Formula  Symmetry  System  Theory  Remark  Result
TiNi2Ga  P4/mmm  +1.6% biaxial strain in (001), no Poisson relaxation  r²SCAN  -  mean nearest-neighbor separation 2.571 angstrom; shortest Ni–X distance (X in the first shell) 2.562 angstrom; maximum distance from Ni to its first-shell neighbors 3.070 angstrom
FePd4Ni4  I4/mmm  +3% biaxial strain in (110), no Poisson relaxation  r²SCAN  -  mean nearest-neighbor separation 2.595 angstrom; shortest Ni–X distance (X in the first shell) 2.510 angstrom; maximum distance from Ni to its first-shell neighbors 2.796 angstrom
TlNiGaF6  P312  -  r²SCAN  doubtful: two programs disagree under PBEsol  mean nearest-neighbor separation 2.017 angstrom
TiMoAs2  Pmc21  +2% uniaxial strain along [001], other dimensions held  r²SCAN  -  mean nearest-neighbor separation 2.523 angstrom; shortest Ti–X distance (X in the first shell) 2.515 angstrom; maximum distance from Ti to its first-shell neighbors 2.961 angstrom
TiRhCoGe  R3m  +1.6% biaxial strain in (0001), no Poisson relaxation  PBEsol  -  mean nearest-neighbor separation 2.551 angstrom; shortest Co–X distance (X in the first shell) 2.531 angstrom; maximum distance from Co to its first-shell neighbors 2.623 angstrom
Pb5ZnSe6  C2/m  +3% uniaxial strain along [001], other dimensions held  r²SCAN  -  mean nearest-neighbor separation 2.804 angstrom; shortest Zn–X distance (X in the first shell) 2.428 angstrom; maximum distance from Zn to its first-shell neighbors 2.428 angstrom
Zn2HgTe3  P1  +2.4% [001] uniaxial strain, lateral dimensions fixed  r²SCAN  -  mean nearest-neighbor separation 2.694 angstrom; shortest Hg–X distance (X in the first shell) 2.770 angstrom; maximum distance from Hg to its first-shell neighbors 3.162 angstrom
Ta6PtAl  Pm-3  on the lattice of V6PtAl  r²SCAN  -  mean nearest-neighbor separation 2.460 angstrom; average nearest-neighbor distance at the 14-coordinate Ta site 2.778 angstrom